Formula	Space group	Case	Method	Remark	Result
aluminum nitride (AlN)	-	Si on the N site, charge +2, spin 3/2, about C3v symmetry, nucleus: Al with 4 N at 1.85 to 1.94 Å and 1 Al at 2.61 Å, 4.6 Å from the atom with the most spin, mean of 3 alike	PBEsol on HSE06 geometries	the sign means little, as η is near 1	²⁷Al quadrupolar coupling constant -7.77 MHz
α-Al2O3	R-3c	P on O's site, charge 0, spin 1/2, about C2 symmetry, nucleus: Al with 5 O at 1.78 to 2.12 Å and 1 P at 2.12 Å, 2.12 Å from the atom with the most spin, mean of 2 alike	DD-PBE0 on HSE06 geometries	-	²⁷Al quadrupolar coupling constant -18.1 MHz; Voronoi atomic spin population ρ 0.004 electrons